First-principles data

[ωB97X-D3(BJ)] reactant complex of the gas-phase oxidative addition WCp2 + Cl2 → WCp2Cl2, 2S+1 = 3: internuclear distance R(Cl-Cl) of the bond that undergoes scission = 1.98 Å, Mayer bond index of the scissile Cl–Cl bond = 1.10, W–Cl distance for the shorter bond formed in the reaction = 4.06 Å, bond order from Mayer analysis of the shorter W–Cl bond formed on going from reactants to products = 0.00, W–Cl distance for the longer bond formed in the reaction = 4.53 Å, bond order from Mayer analysis of the longer W–Cl bond formed on going from reactants to products = 0.00
[ωB97X-D3(BJ)] gas-phase oxidative addition Ir(C2H4)Cp + Cl2 → Ir(C2H4)CpCl2: Cl–Cl distance of the broken bond in the product = 3.21 Å, Mayer index of the scissile Cl–Cl bond after cleavage, in the product = 0.00, length of the shorter newly formed Ir–Cl bond in the product = 2.34 Å, shorter new Ir-Cl bond in the product, Mayer bond order = 0.83, product Ir-Cl bond length, longer new bond = 2.36 Å, Mayer bond index of the longer new Ir–Cl bond in the product = 0.81